Calculated properties

At the rev-vdW-DF2 level, SbB3N4 (Cm) shows a bulk elastic modulus of 72 GPa.